formula & symmetry & theory & remark & enthalpy of formation [eV/atom] & observed \\
\hline
ReW2Ni12 & I4/m & r2SCAN+rVV10 & - & -0.06 & - \\
perovskite ScVO3 & - & WC & doubtful: it includes the strain energy of another functional's geometry & -3.08 & - \\
CaMgW2O8 & I-4 & WC & doubtful: it includes the strain energy of another functional's geometry & -2.52 & - \\
chalcopyrite ZnSnAs2 & I-42d & LDA & - & -0.09 & formation enthalpy = -58.6 kJ/mol \\